| Compound | Case | Functional | Remark | Result |
|---|---|---|---|---|
| amorphous InGaO_x (In/Ga = 1/1) | H atom (of a hydroxyl; nearest O at 0.990 and 1.66 Å; its O has Ga at 1.98 Å (which has 5 O), In at 2.03 Å (4 O)) at interstitial H (charge +1; as a hydroxyl; nearest metals In at 2.4 Å, Ga at 2.4 Å, Ga at 2.5 Å, In at 2.6 Å and In at 3.8 Å) | HSE06 on r2SCAN geometries | such values missed their lab check, which had only other elements; a learned potential made the glass | quadrupole coupling C_Q of ²H 0.211 MHz; field-gradient asymmetry η 0.08 |
| initially bare α-quartz SiO2(0001), closed by siloxane bridges, after replacing 3.5 O per nm² by S | reaction O(surface) + 1/2 S2(g) → S(surface) + 1/2 O2(g), 1.44 nm² cell | rev-vdW-DF2//r2SCAN+rVV10 | not checked against measurements | mean reaction energy (from zero up to this coverage) 2.87 eV |